transition-state theory on HSE06-D3(BJ)//r2SCAN+rVV10 run on methyl-functionalized amorphous SiO2 (model of SiOCH) with 2.8 Si-CH3/nm² and 1.4 OH/nm², reaction O-H* + SiH3Cl → O-SiH3* + HCl, 1.45 nm² cell, gas at 10 Pa (remark: r2SCAN+rVV10 missed its lab check on sticking probabilities; one patch of a glass that a learned potential made; the slab may have a lower form) finished: log10 of the net rate per site in s⁻¹, ignoring competing reactions (150 °C) = -6.9, log10 of the net rate per site in s⁻¹, ignoring competing reactions (250 °C) = -5.5, log10 of the net rate per site in s⁻¹, ignoring competing reactions (350 °C) = -4.5, log10 of the net rate per site in s⁻¹, ignoring competing reactions (450 °C) = -3.8